Computed values

compound; space group; system; theory; result
Br6GeRbSb; P312; -; SevenNet-0 (machine-learned potential); lowest zone-center optical phonon frequency (negative if imaginary) -77.99 cm^-1
Bi2CsLi3Na2; P3m1; -; DFT (LDA); "c11 36.65 GPa; c12 13.75 GPa; c13 3.78 GPa; c33 35.01 GPa; c44 -0.06 GPa; highest phonon frequency at q = 0 for the cell used in the calculation 400.9 cm^-1"
BaPb2I6; R-3m; neutral I-on-Pb antisite, 36-atom cell; r2SCAN+D3(BJ); "total spin moment per cell 1.002 μ_B; maximum local spin moment 0.308 μ_B"
AgAuLaPd; R3m; neutral palladium-site vacancy (VPd), 32-atom supercell, elemental reference states; DFT-PBEsol; formation enthalpy 0.8 eV
MoV6; C2/m; (100) surface, thickness t = 8.9 Å; DFT-r2SCAN; near-Fermi-level density of states (DOS, window half-width ≈ 0.2 eV) 1.310 states/eV per atom
HgMgSe2; P2_1/m; -; DFT-HSE06; "computed widest DOS gap near the Fermi level EF 1.252 eV; computed E_gap (HOMO-LUMO) 1.252 eV"
ferropseudobrookite (FeO5Ti2); -; -; DFT-r2SCAN; magnetization M 0.5 Bohr magnetons per atom
Se10Sn2Ti2Zr; C2/m; -; r2SCAN+D3(BJ); "a-axis length 13.86 Å; lattice parameter b 3.711 Å; c 14.38 Å; density ρ 5.456 g/cm^3; mean nearest-neighbour distance 2.607 Å; β angle of the conventional unit cell 91.92 deg"